| compound | case | theory | remark | calculated mean energy of the lowest impurity band in the gap above the valence band edge [eV] | calculated low-energy edge of the first impurity band in the forbidden gap, referenced to the valence band edge [eV] | calculated upper edge of the lowest impurity band in the forbidden gap relative to the valence-band top [eV] | electron filling of the lowest impurity band in the bandgap [%] | localisation on the Ru atom of the lowest in-gap impurity band [%] | localization on the atoms neighbouring Ru of the lowest in-gap impurity band [%] |
|---|---|---|---|---|---|---|---|---|---|
| 2H-MoSe2 (P63/mmc) with a substitutional Ru_Mo density of 6.7×10²⁰ cm⁻³ (4.17% of the Mo sublattice) | bulk layered crystal, periodic neutral dopants, undoped r2SCAN+rVV10 lattice, site symmetry mm2, no SOC | r2SCAN on r2SCAN+rVV10 geometries | not checked against measurements; another form is close in energy, and other methods may prefer it | 0.44 | 0.34 | 0.49 | 100 | 19 | 11 |